Computed values

| formula | symmetry | case | theory | remark | result |
|---|---|---|---|---|---|
| gas-phase reaction HfI4 + HOSiH2OSiH2OH → Hf(OSiH2OSiH2OH)I3 + HI | - | path: proton relay through the neighboring OH; second reactant: a molecular model of a pair of neighbouring silanols; surface modeled: silica | transition-state theory with Eckart tunneling on ωB97M-V//ωB97X-D3(BJ) | not checked against measurements; the direct proton transfer may be lower; overstated, as the saddle lies below the reactants | log₁₀[k∞(100 °C)/(cm³ molec⁻¹ s⁻¹)] -12.6; log₁₀[k∞(200 °C)/(cm³ molec⁻¹ s⁻¹)] -13.4; log₁₀[k∞(300 °C)/(cm³ molec⁻¹ s⁻¹)] -13.9; log₁₀[k∞(400 °C)/(cm³ molec⁻¹ s⁻¹)] -14.2 |
| an extra Al atom in amorphous GeO2 | - | charge +2, Fermi level at mid-gap, mean over cells' lowest sites | r²SCAN | not checked against measurements; a learned potential made the glass | solution energy referenced to bulk Al -2.80 eV; solution energy (atomic Al reference) -6.39 eV |
| Pd surface vacancy on Fe2P-structured Pd2Si(11-20) with Pd termination | - | without reconstruction, thermodynamically most stable termination | r²SCAN | not checked against measurements; this ideal face wouldn't be stable in equilibrium; the crystal distorts easily, so it may depend on the cell | effective formation energy (stoichiometric bulk reference, 300 °C) 0.08 eV |
| amorphous Si3N4 surface with 4.3 NH2 nm⁻² and 4.3 NH nm⁻² | - | reaction C4H7O2* + H* → nPrCOOH at a full inhibitor layer of butanoic acid (bound by nPrCOOH + NH2* → C4H7O2* + NH3; 4.3 per nm²), in-plane cell area 1.16 nm² | transition-state theory on HSE06-D3(BJ)//r2SCAN+rVV10 | r2SCAN+rVV10 missed its lab check on layers' densities and losses; a higher saddle may lie on the way; its edge-sharing tetrahedra may be unusually reactive; one patch of a glass that a learned potential made; the slab has a lower form; with estimated vibrations | log10 of the forward reaction rate constant in s⁻¹, T = 250 °C -12.1 |
| Bi single atom on free-standing 1H-phase MoS2 monolayer with one Re dopant occupying one Mo site | - | saddle-point geometry for through-sheet diffusion | r2SCAN+rVV10 | - | distance of the atom from the monolayer mid-plane 1.13 Å; Bader charge of Bi 0.92 e; Hirshfeld-partitioned spin magnetization on Bi 0.00 μ_B; total magnetisation 0 μ_B; shortest Bi–S distance d_min 2.49 Å; shortest Bi–Re distance d_min 2.71 Å |
| amorphous oxide with a metal composition of In:Ga:Zn = 3:1:1 | - | In atom (with a share of the trapped electrons; neighbours O at 2.15, 2.16, 2.20, 2.22 and 2.35 Å; nearest metal Ga at 2.96 Å; 1.93 Å from the defect) at an O vacancy (charge 0; the missing O was bonded to 2 In and 1 Ga; nearest metals Ga at 1.6 Å, In at 1.9 Å, In at 2.6 Å, In at 3.5 Å and In at 3.7 Å) | LAK ΔSCF on r2SCAN geometries | not checked against measurements; a learned potential made the glass; it may ionize in a larger cell | In 3d core-level binding energy shift relative to the In average in the defect-free film -0.68 eV |
| L12 ScPd3 | - | - | r2SCAN with spin–orbit coupling | not checked against measurements | ρλ at constant λ 12.1 ×10⁻¹⁶ Ω m² |
| the aqueous cleavage of the Ge-Ge bond of Ge(GeH3)2(OH)-GeH3 (a cluster model of germanium) by OH⁻ | - | 3 further explicit waters, etchant at 1 mol/L, associative path | LC-ωPBE-D3(BJ)/SMD//B3LYP-D4 | this method missed its lab check | G_rel of the product complex (25 °C, reference: infinitely separated reactants) 22.4 kJ mol⁻¹ |
| TS of the ligand exchange Pt(CH2CHCH2)2(g) + AlCl3(g) → Pt(CH2CHCH2)Cl(g) + Al(CH2CHCH2)Cl2(g) | - | S = 0 pathway, step 1 of 2 | ωB97X-D3(BJ) | - | distance between the Al and C atoms that become bonded in the reaction 2.07 Å; Mayer bond order of the new Al–C bond made by the reaction 0.74 |
| CH3N(CH2)CHCN(CH3)CH3(ads) → CH3N(CH)CHCN(CH3)CH3(ads) + H(ads) on the Co(0001) surface | - | - | harmonic transition-state theory on r2SCAN+rVV10//rev-vdW-DF2 | the same calculation in rev-vdW-DF2 missed its lab check on barriers | log10 of the forward rate constant in s⁻¹ at 200 °C 8.0; log10 of the forward rate constant in s⁻¹ at 300 °C 8.9; log10 of the forward rate constant in s⁻¹ at 400 °C 9.5; log10 kb (s⁻¹ per site, unit coverages) at 300 °C 7.3 |
| aluminium | No. 225 | substitutional Cu atom | r²SCAN | - | ΔV_rel, 216-site supercell -5.6 Å3; shortest defect–Al distance 2.79 Å |
| isolated neutral Be–Ne diatomic system | - | lowest electronic state found, interaction energy divided by the bare nuclear Coulomb repulsion | scalar-relativistic r2SCAN | not checked against measurements | screening function φ(0.25 Å) 0.277; screening function φ(0.3 Å) 0.229; screening function φ(0.35 Å) 0.196; screening function φ(0.4 Å) 0.172; screening function φ(0.45 Å) 0.149; screening function φ(0.5 Å) 0.126 |